{"formula": "reaction CHFClBr⁺(g) → CHFBr(g) + Cl⁺(g)", "xc": "ωB97M-V//ωB97X-D3(BJ)", "remark": "not checked against measurements", "D(0 K) [eV]": 5.78}
{"formula": "gas-phase dissociation EtCOOH⁺ → CH3CHC(O)OH⁺ + H", "case": "parent molecule: propionic acid", "xc": "ωB97M-V//ωB97X-D3(BJ)", "remark": "not checked against measurements", "D(0 K) [eV]": 2.12}